formula, symmetry, system, method, remark, result
3C-SiC, F-43m, "Pt incorporated on the Si sublattice (Pt(Si)), net magnetization 2 μB (q = 0), 3 μB (q = -1)", DD-r2SCAN, the spin is unsure; such values missed their lab check, "energy released on relaxing charge state 0 from the equilibrium geometry of charge state -1 to its own 0.27 eV; Huang–Rhys factor in charge state 0, starting from the geometry of charge state -1 4.1; 1D effective phonon energy ħΩ, charge 0, 0/-1 CCD 57 meV; energy released on relaxing charge state -1 from the equilibrium geometry of charge state 0 to its own 0.31 eV; Huang–Rhys factor in charge state -1, starting from the geometry of charge state 0 4.5; 1D effective phonon energy ħΩ, charge -1, 0/-1 CCD 59 meV"
ferroelectric orthorhombic HfO2, -, "Zr incorporated on the Hf sublattice (Zr(Hf)), net magnetization 0 μB (q = 0), 1 μB (q = -1)", DD-r2SCAN, from an extrapolated curve; such values missed their lab check, "energy released on relaxing charge state -1 from the equilibrium geometry of charge state 0 to its own 0.82 eV; Huang–Rhys factor in charge state -1, starting from the geometry of charge state 0 18"
alpha-Al2O3, R-3c, "Te on O's site, net spin 1 μB at charge -1 and 0 μB at charge -2", hybrid DFT (HSE06), one charge is never the lowest (negative U); such values missed their lab check, "energy released on relaxing charge state -1 from the equilibrium geometry of charge state -2 to its own 1.84 eV; Huang–Rhys factor in charge state -1, starting from the geometry of charge state -2 28; 1D effective phonon energy ħΩ, charge -1, -1/-2 CCD 60 meV; 1D effective phonon energy ħΩ, charge -2, -1/-2 CCD 63 meV; emission linewidth at 0 K for hole capture by the -2 charge state 0.86 eV"
diamond cubic Si, Fd-3m, substitutional S dopant (S(Si)), DD-RSH-CAM, "unreliable, as a larger cell changes the relaxation energy greatly", lattice relaxation energy for electron capture by the +2 charge state 0.08 eV